Simulation summary

We ran HSE06 on the complex formed by a substitutional Al dopant and a substitutional Zn dopant (AlSi–ZnSi) in Si (silicon) (charge 0, spin 1/2, about Cs symmetry, nucleus: Si with 4 Si at 2.35 to 2.36 Å, 3.8 Å from the atom with the most spin, mean of 2 alike) (remark: the cell is far too small for this state) and found that its net spin on the atom (in its Voronoi cell) is 0.024 electrons, its net s spin on the atom (in its PAW sphere) is 0.001 electrons, its net p spin on the atom (in its PAW sphere) is 0.011 electrons and its net d spin on the atom (in its PAW sphere) is 0.001 electrons.